{"formula": "tetragonal Y3Ni4B4C3", "sg": "I4/mmm", "xc": "r²SCAN", "rms displacement of Y along c at 298 K [Å]": 0.069, "u_rms of Y perpendicular to c at 298 K [Å]": 0.058, "rms displacement of Ni along c at 298 K [Å]": 0.065, "u_rms of Ni perpendicular to c at 298 K [Å]": 0.063, "rms displacement of B along c at 298 K [Å]": 0.073, "u_rms of B perpendicular to c at 298 K [Å]": 0.076}
{"formula": "triclinic Li6Pb2O7", "sg": "P-1", "xc": "r²SCAN", "rms displacement of O along the a axis at 298 K [Å]": 0.111, "root mean square displacement (RMSD) of O along the crystallographic b axis at 298 K [Å]": 0.103, "rms displacement of O along c at 298 K [Å]": 0.114}
{"formula": "SrMg(SO4)2", "sg": "R-3", "xc": "r²SCAN", "rms displacement of Sr along c at 298 K [Å]": 0.120, "u_rms of Sr perpendicular to c at 298 K [Å]": 0.100, "rms displacement of Mg along c at 298 K [Å]": 0.089, "u_rms of Mg perpendicular to c at 298 K [Å]": 0.083, "rms displacement of S along c at 298 K [Å]": 0.081, "u_rms of S perpendicular to c at 298 K [Å]": 0.072}
{"formula": "monoclinic SrMgGe2O6", "sg": "C2/c", "xc": "r²SCAN", "rms displacement of Ge along the a axis at 298 K [Å]": 0.062, "root mean square displacement (RMSD) of Ge along the crystallographic b axis at 298 K [Å]": 0.069, "rms displacement of Ge along c at 298 K [Å]": 0.067, "rms displacement of O along the a axis at 298 K [Å]": 0.085, "root mean square displacement (RMSD) of O along the crystallographic b axis at 298 K [Å]": 0.086, "rms displacement of O along c at 298 K [Å]": 0.084}
{"formula": "tetragonal Zr2Pt2InSb", "sg": "I-42d", "xc": "r²SCAN", "rms displacement of Sb along c at 298 K [Å]": 0.068, "u_rms of Sb perpendicular to c at 298 K [Å]": 0.066}
{"formula": "monoclinic cupric metaphosphate", "sg": "C2/c", "xc": "r²SCAN", "rms displacement of O along the a axis at 298 K [Å]": 0.127, "root mean square displacement (RMSD) of O along the crystallographic b axis at 298 K [Å]": 0.114, "rms displacement of O along c at 298 K [Å]": 0.106}
{"formula": "monoclinic KLi3Fe(C2O4)3", "sg": "C2/c", "xc": "r2SCAN+U", "rms displacement of K along the a axis at 298 K [Å]": 0.235, "root mean square displacement (RMSD) of K along the crystallographic b axis at 298 K [Å]": 0.203, "rms displacement of K along c at 298 K [Å]": 0.228, "rms displacement of Li along the a axis at 298 K [Å]": 0.143, "root mean square displacement (RMSD) of Li along the crystallographic b axis at 298 K [Å]": 0.150, "rms displacement of Li along c at 298 K [Å]": 0.147}
{"formula": "tetragonal CuAuSn", "sg": "I4/mmm", "xc": "r²SCAN", "rms displacement of Cu along c at 298 K [Å]": 0.106, "u_rms of Cu perpendicular to c at 298 K [Å]": 0.170, "rms displacement of Au along c at 298 K [Å]": 0.108, "u_rms of Au perpendicular to c at 298 K [Å]": 0.106, "rms displacement of Sn along c at 298 K [Å]": 0.104, "u_rms of Sn perpendicular to c at 298 K [Å]": 0.105}
{"formula": "monoclinic lanthanum ultraphosphate", "sg": "P21/c", "xc": "r²SCAN", "rms displacement of La along the a axis at 298 K [Å]": 0.079, "root mean square displacement (RMSD) of La along the crystallographic b axis at 298 K [Å]": 0.076, "rms displacement of La along c at 298 K [Å]": 0.074, "rms displacement of P along the a axis at 298 K [Å]": 0.082, "root mean square displacement (RMSD) of P along the crystallographic b axis at 298 K [Å]": 0.089, "rms displacement of P along c at 298 K [Å]": 0.077}
{"formula": "trigonal manganous ferrocyanide", "sg": "P-31m", "xc": "r²SCAN", "rms displacement of Mn along c at 298 K [Å]": 0.099, "u_rms of Mn perpendicular to c at 298 K [Å]": 0.094, "rms displacement of Fe along c at 298 K [Å]": 0.069, "u_rms of Fe perpendicular to c at 298 K [Å]": 0.082, "rms displacement of C along c at 298 K [Å]": 0.090, "u_rms of C perpendicular to c at 298 K [Å]": 0.098}
{"formula": "monoclinic Na2Cd3Br8", "sg": "C2/m", "xc": "r2SCAN+rVV10", "rms displacement of Br along the a axis at 298 K [Å]": 0.171, "root mean square displacement (RMSD) of Br along the crystallographic b axis at 298 K [Å]": 0.158, "rms displacement of Br along c at 298 K [Å]": 0.164}
{"formula": "CaNi(AsO4)(OH)", "sg": "P212121", "xc": "r2SCAN+U", "rms displacement of O along the a axis at 298 K [Å]": 0.085, "root mean square displacement (RMSD) of O along the crystallographic b axis at 298 K [Å]": 0.091, "rms displacement of O along c at 298 K [Å]": 0.087}